Simulation summary

CCSD(T)//PBE0-D3(BJ) predicts that the gas-phase reaction WCp2H2 + H2O → WCp2H(OH) + H2 (remark: not checked against measurements) has a ΔH(298 K) of reaction of 30.2 kJ/mol.

r2SCAN predicts that the intrinsic SF on (111) in GaSb (space group F-43m) (under 2% tensile biaxial strain in the plane) (remark: not checked against measurements) has a fault energy per unit area of 61.1 mJ/m².

PBEsol ΔSCF on r2SCAN+rVV10 geometries gives an F atom (bonded to C) of intact adsorbed CF on clean Cu(111) surface (coverage 1.14 per nm²) (remark: its lab check passed, but had no case like this) a F 1s BE (vs. EF, one-point calibration to experiment) of 686.02 eV.

harmonic transition-state theory on optB88-vdW//rev-vdW-DF2 predicts that the reaction H2* → 2 H* on Mo/Si-terminated tetragonal MoSi2(110) (remark: the same calculation in rev-vdW-DF2 missed its lab check on barriers) has a 200 °C forward rate constant, log10(k/s⁻¹) of 10.4, a 300 °C forward rate constant, log10(k/s⁻¹) of 10.8, a 400 °C forward rate constant, log10(k/s⁻¹) of 11.2, a log10 of the reverse rate coefficient in s⁻¹ per surface site at 300 °C, for unit coverages of the reacting species of 10.7 and a log10 of the reactive sticking coefficient at 300 °C of -0.1.

LAK predicts that La2Ru3Ge5 (space group Ibam) (r2SCAN structure, axes c < a < b) has a Sharvin conductance per unit area through the (001) plane of 0.118 ×10¹⁵ S/m², a Sharvin conductance per unit area through the (100) plane of 0.0883 ×10¹⁵ S/m², a Sharvin conductance per unit area through the (010) plane of 0.0612 ×10¹⁵ S/m², a Sharvin conductance per unit area through the (110) plane of 0.0817 ×10¹⁵ S/m², a Sharvin conductance per unit area through the (101) plane of 0.116 ×10¹⁵ S/m² and a Sharvin conductance per unit area through the (011) plane of 0.110 ×10¹⁵ S/m².

LAK + Landauer transport gives O at the (11-22)[1-100] symmetric tilt grain boundary in hcp Ru (interstitial, 1.06 solute atoms per nm²) (remark: the same calculation in r2SCAN missed its lab check on pure metals' clean boundaries; may not be converged) an increase in resistance-area product over the clean boundary of 0.075 fΩ m², an areal resistance of 0.468 fΩ m², a mean electron reflectance of 44.1 % and a ballistic Landauer conductance per unit area of 0.9418 ×10¹⁵ S/m².

r2SCAN predicts that an Ag_Si center in Ti5Si3 (space group P6_3/mcm) has a local magnetic moment on Ag of 0.0 Bohr magnetons, a defect relaxation volume of 5.8 Å³, a minimum Ag-Ti distance of 2.65 Å and a minimum Ag-Si distance of 2.97 Å.

LAK on r2SCAN geometries predicts that an O atom (bonded to 2 Ga and 1 Zn; 2.89 Å from the defect) at an O vacancy holding one H (charge +1; as H on metal; the missing O was bonded to 1 Ga and 2 Zn; nearest metals Ga at 1.7 Å, Zn at 1.8 Å, Zn at 2.4 Å, Zn at 3.3 Å and Zn at 3.4 Å) in low-density amorphous InGaZnO4 (5.53 g/cm³) (remark: such values missed their lab check; a learned potential made the glass) has an oxygen-17 quadrupolar coupling C_Q of 4.92 MHz.

transition-state theory on rev-vdW-DF2//r2SCAN+rVV10 gives the reaction MoO2Cl2 → MoO2Cl* + Cl* at a full inhibitor layer of trimethoxy(propyl)silane (bound by Si(nPr)(OMe)3 → SiC5H13O2* + CH2O* + ½ H2; 2.0 per nm²) on bare W(110) (1.48 nm² cell, gas at 10 Pa) (remark: not checked against measurements; the adsorbed precursor is ionized, so this holds only at about one per cell; the inhibitors move aside, over an unknown barrier; the product can fall back, so it assumes a further step that takes 1 s; with estimated vibrations) a log10 of net reaction events per site per second at 250 °C, disregarding competing reactions of 3.5, a log10 of net reaction events per site per second at 400 °C, disregarding competing reactions of -0.3 and a log10 of net reaction events per site per second at 550 °C, disregarding competing reactions of -2.8.

RPBE//rev-vdW-DF2 predicts that the surface reaction Ta(NH3)F(a) → Ta(NH2)F(a) + H(a) on the N termination of ε-TaN(10-11) (remark: this method puts whole depositions too far uphill) has a ΔE_rxn (species adsorbed separately) of -1.38 eV.

ωB97X-D3(BJ) gives the formation of Mo(NH2NH)(OH)F4 from MoOF4 and N2H4 via gas-phase addition a Mo Hirshfeld charge (product) of 0.97 e.

a collision-limit estimate on PBE0-D3(BJ) gives the gas-phase reaction Li(OH) → Li + OH (remark: not checked against measurements) a log10 k∞ (s⁻¹), upper bound, 200 °C of -28.5, a log10 k∞ (s⁻¹), upper bound, 300 °C of -20.7 and a log10 k∞ (s⁻¹), upper bound, 400 °C of -15.3.

B3LYP-D4/C-PCM with no outer waters predicts that aqueous [NbO(O2)(OH)(H2O)3] (distorted pentagonal bipyramidal, singlet, ligand bound by 2 O; ligand, in any protonation state: peroxide) has a largest harmonic wavenumber of 3835 1/cm.

vdW-DF2 gives SiH2Cl2 on clean Ti(0001) (coverage 0.84 per nm², reacted: split into SiH (on Ti), H (on Ti) and 2 × Cl (on Ti), 1 Si-H and 2 Si-Cl bonds opened) a shortest Si-Ti bond length between adsorbate and surface of 2.54 Å.

r2SCAN+rVV10//rev-vdW-DF2 gives Co2P (space group Pnma) (remark: only collinear orders in a small cell were searched) a total magnetic moment per formula unit of 0.00 Bohr magnetons and a largest site-resolved magnetic moment of 1.16 Bohr magnetons.

HSE06 gives H interstitial in amorphous In-Ga-Zn-O (In:Ga:Zn = 2:1:3) (Fermi level at the conduction band minimum, against ½H2) (remark: a learned potential made the glass; not checked against measurements; some of its traps are shallow in r2SCAN, and may ionise in a larger cell) a σ of the defect formation energy E^f over all sampled sites for q = -1 of 0.42 eV.